| Crystal | Symmetry | Method | Volume per atom [Å³/atom] |
|---|---|---|---|
| tetragonal PdCo<sub>2</sub>Si<sub>2</sub> | P4/mbm, #127 | PET-OMat-S (machine-learned potential) | 11.9 |
| trigonal Al<sub>3</sub>Cu<sub>2</sub> | P-3m1, #164 | EAM (force field) | 13.7 |
| monoclinic AlZnLa | C2/m, #12 | MACE-MPA-0 (machine-learned potential) | 23.5 |
| monoclinic Sn<sub>2</sub>RhCo<sub>2</sub>Sc<sub>2</sub> | Cm, #8 | DFT (PBEsol) | 16.5 |
| tetragonal AuAgRh<sub>2</sub>Ba<sub>4</sub>N<sub>2</sub> | I4/mmm, #139 | DFT-LDA | 23.4 |
| BaVF6 | R-3m | HSE06 hybrid DFT | 14.3 |
| tetragonal FeRu<sub>2</sub>Nb | P4/mmm, #123 | DFT (PBEsol) | 14.2 |
| orthorhombic GaY<sub>3</sub>Se<sub>2</sub> | Immm, #71 | MACE-MPA-0 (machine-learned potential) | 24.7 |